compound & space group & case & functional & V/N [Å³/atom] \\
\hline
Sc$_3$YN$_2$ & P6$_3$/mmc, #194 & - & DFT-r2SCAN & 16.9 \\
HfSnS4 & C2/m & -1.5% biaxial strain in the (100) plane & HSE06+D3 & 22.8 \\